[HSE06 hybrid DFT] monoclinic ZrO2 [P21/c], C on O's site next to Cl on O's site, charge 0, spin 1/2, on the O site with 4 Zr at a mean 2.21 Å and the O site with 3 Zr at a mean 2.09 Å, about C1 symmetry, nucleus: Zr with 6 O at 2.03 to 2.22 Å and 1 Cl at 2.44 Å, 4.71 Å from the atom with the most spin (remark: this charge is never the stable one; the isotropic part is numerically unsure by about 3 MHz; the isotropic part lacks core polarization): isotropic component of the ⁹¹Zr hyperfine tensor = -13.6 MHz